| formula | case | theory | remark | F 1s BE (vs. E_vac of the adsorbate-free surface, one-point calibration to experiment) [eV] |
|---|---|---|---|---|
| amorphous HfO₂ surface with F at an areal density of 6.7 atoms/nm² | surface F atom (bonded to Hf, and to Zr of the adsorbate; 0.8 Å below the adsorbate-free surface's top heavy atom; one of 2 alike) beside intact adsorbed ZrCl4, coverage 0.84 per nm² | PBEsol ΔSCF on r²SCAN+rVV10 geometries | its lab check passed, but had no case like this; one small patch, and a learned potential made the glass; the surface is metastable, as it has a lower form; a bond of the surface opens | 691.26 |